DFT results

When In3Ga2P3Sb2 [Cm] is calculated with PET-OMat-S (machine-learned potential), the V/N is 28 Å³/atom.